Computed values

At the HSE06 level, WRu3 (I4/mmm, #139) shows a N(E) within ~0.2 eV of EF of 0.639 states/eV per atom.
At the HSE06 level, the (100) surface of Sc5AsSe5 (C2/m, #12) (film thickness 11.4 Å) shows a N(E) within ~0.2 eV of EF of 0.420 states/eV per atom.